{"formula": "Ga6P3SbAs2", "sg": "Pm", "xc": "DFT (LDA)", "remark": "doubtful: it includes the strain energy of another functional's geometry", "mixing enthalpy with respect to Pm Ga2PAs and Pm Ga2PSb [meV/atom]": 11.54}